Task: estimate the PET-OMAD-S (machine-learned potential) result for GaScO3 [Cm] (+5.4% shear strain between [001] and [010]).
Answer: energy relative to the unstrained structure 6.166 meV/atom and σ_shear 3.200 GPa

Q: What does GFN1-xTB (tight binding) give for Co3NiSi4 [R3] (-3% uniaxial strain along [1-100])?
A: The energy relative to the unstrained structure is 5.401 meV/atom and the stress along the uniaxial loading direction (positive for tension) is -4.815 GPa.

Q: What does PET-MAD-S 1.6 (machine-learned potential) give for Ti₂Ni [Fd3̄m, no. 227] (-2.4% [001] uniaxial strain)?
A: The energy relative to the unstrained structure is 2.200 meV/atom and the stress along the uniaxial loading direction (positive for tension) is -1.810 GPa.

Task: estimate the MACE-MPA-0+D3(BJ) (machine-learned potential) result for Li2BiNbO6 [R3] (+2% biaxial strain in the (10-10) plane).
Answer: energy relative to the unstrained structure 5.997 meV/atom and mean in-plane stress (negative in compression) 4.158 GPa

Task: estimate the PET-MAD-S 1.6 (machine-learned potential) result for Ge3Si [P3m1] (-1.5% uniaxial strain along [0001], other dimensions held).
Answer: energy relative to the unstrained structure 2.518 meV/atom and stress along the uniaxial loading direction (positive for tension) -2.475 GPa

Task: estimate the DFT-PBE result for gallium monoarsenide (+0.8% [110] uniaxial strain).
Answer: energy relative to the unstrained structure 0.476 meV/atom and stress along the uniaxial loading direction (positive for tension) 0.797 GPa

Task: estimate the DFT-PBEsol result for LaY₅Al₂O₁₂ [Cm, no. 8] (+1.12% [001]/[010] shear strain).
Answer: energy relative to the unstrained structure 0.292 meV/atom and σ_shear 0.627 GPa

Task: estimate the DFT (r2SCAN) result for ordered Zr₀.₂₅Ti₀.₇₅O₂ [P4̄m2, no. 115] (-1.2% biaxial strain parallel to (110)).
Answer: energy relative to the unstrained structure 2.583 meV/atom and mean in-plane stress (negative in compression) -2.643 GPa